LaNi2SnPb [No. 107] by PET-OMat-S (machine-learned potential) -> formation energy from the elements -0.35 eV per atom
InGaAl2N4 [P-42m], -2% uniaxial strain along [100] by HSE06@PBE -> calculated direct gap Eg,dir 2.886 eV
AuScBr4 [No. 12] by DFT-LDA (remark: doubtful: it includes the strain energy of another functional's geometry) -> formation energy from the elements -1.33 eV per atom
gamma′-Fe4C [Pm-3m] by r2SCAN meta-GGA -> DOS at the Fermi level 0.652 states/eV per atom, spin polarization near EF -61.94 %, maximum atom-resolved spin moment 3.130 Bohr magnetons
HfZrSe4, two-dimensional crystal, under an in-plane biaxial strain of +1% by DFT (PBEsol) -> E_vac − E_CBM 5.14 eV
RbTaO3 [No. 38] by DFT-LDA -> formation energy from the elements -2.95 eV per atom
LuTaO4 [No. 4] by MACE-MPA-0 (machine-learned potential) -> formation energy from the elements -3.42 eV per atom
VSn2S2Se4 [No. 8], (001) in-plane biaxial strain of +0.75% by DFT-LDA -> average DOS within approximately ±0.2 eV of the Fermi level 0.582 states/eV per atom, spin polarization near EF 50.81 %, maximum atom-resolved spin moment 0.862 Bohr magnetons
Lu2InGaO6 [No. 187] by SevenNet-0 (machine-learned potential) -> elastic stiffness constant C44 75.51 GPa
Ga3InBi4 [Cm] by DFT (PBE) -> mean distance between the bismuth site and the 4 closest atoms 2.838 Å
Bi2ScSbSe2Te4, two-dimensional crystal, under an in-plane biaxial strain of +3% by DFT (PBE) -> hole effective mass mh* harmonically averaged over directions 0.987 m_0, E_strain 11.59 meV per atom, mean normal membrane stress (tension positive) 1.871 N/m
TaW4Nb3 [No. 65], shear strain of +6.75% between the [001] and [010] directions by DFT (PBEsol) -> calculated VBM–CBM gap 0.00 eV